{"compound": "HfWTi2O8", "space_group": "Pmmm", "system": "+2.4% biaxial strain in the (001) plane", "method": "PBEsol", "maximum first-shell bond length around tungsten [Å]": 2.006, "strain perpendicular to the (001) plane [%]": -1.116}
{"compound": "WTiO4", "space_group": "Cmmm", "system": "+1.5% uniaxial strain along [001]", "method": "LDA", "maximum first-shell bond length around tungsten [Å]": 2.003, "average Poisson strain [%]": -0.463}
{"compound": "WTiNb₂O₈ (tungsten titanium niobium oxide)", "space_group": "Pm, #6", "system": "+1% uniaxial strain along [001]", "method": "PBEsol", "maximum first-shell bond length around tungsten [Å]": 2.047, "average Poisson strain [%]": -0.416}
{"compound": "Ta₂WPtSi₄ (tantalum tungsten platinum silicide)", "space_group": "Pm, #6", "system": "+1.5% uniaxial strain along [010]", "method": "PBE", "maximum first-shell bond length around tungsten [Å]": 2.627, "average Poisson strain [%]": -0.711}
{"compound": "Ta₂WGe₆ (tantalum tungsten germanide)", "space_group": "C222, #21", "method": "PBE", "maximum first-shell bond length around tungsten [Å]": 2.893}
{"compound": "WO₃ (tungsten oxide)", "space_group": "Cmcm, #63", "system": "+2.4% uniaxial strain along [001]", "method": "r2SCAN", "maximum first-shell bond length around tungsten [Å]": 2.068, "average Poisson strain [%]": -0.673}
{"compound": "W-Co compound W₅Co", "space_group": "Cmmm, #65", "system": "at 5 GPa", "method": "PBEsol", "maximum first-shell bond length around tungsten [Å]": 3.152, "relative change in volume ΔV/V0 [%]": -1.604}
{"compound": "ordered W₀.₇₅Mo₀.₂₅Ge₀.₂₅Si₁.₇₅", "space_group": "Imm2, #44", "method": "PBEsol", "maximum first-shell bond length around tungsten [Å]": 2.677}